First-principles data

Q: What does Tsu-Esaki tunnelling with the PBEsol/HSE06 barrier and PBEsol band mass give for MoC on 2.2 nm HfO2 and 0.5 nm SiO2, oxygen plane with 1 C and 2 N?
A: The log₁₀ of the leakage current density through the gate stack is -4.57 A/cm².